Calculated properties

Ti3Cr3SbAs2 [P-62m, #189]
functional: DFT (r2SCAN)
largest site-resolved magnetic moment: 2.92 Bohr magnetons
μ_0M: 0.55 T
abs(P(E_F)): 34 %
energy gain of the FM state over the most stable alternative spin configuration: 80 meV per magnetic atom

YTaSiO6 [P-1, #2]
functional: DFT-PBE
net magnetization: 0.00 Bohr magnetons per atom

hexagonal NaYF4 [P-6, #174]
functional: DFT (r2SCAN)
calculated density: 4.33 g/cm³
decomposition energy ΔE_d (compound minus competing phases): 11 meV/atom
E_coh: 5.45 eV per atom
experiment: NaYF4 (β, fluorite structure, Fm-3m): density = 3.87 g/cm³ (298 K)

hexagonal K2GeF6 [P63mc, #186]
functional: DFT (r2SCAN)
calculated density: 3.38 g/cm³
decomposition energy ΔE_d (compound minus competing phases): -64 meV/atom
E_coh: 4.20 eV per atom
experiment: K2GeF6 (hexagonal): density = 3.32 g/cm³